{"compound": "BiGeTe₃", "space_group": "No. 36", "system": "temperature: 900, bands: hse06, carriers: holes, doping: 19", "method": "phonons at Γ and the response to a field (r2SCAN+rVV10)", "static dielectric constant εs (AMSET input)": 25.4, "effective polar optical phonon energy ħω_po [meV]": 15}
{"compound": "B₂FeO₄", "space_group": "No. 82", "method": "HSE06", "computed band gap Eg [eV]": 3.85}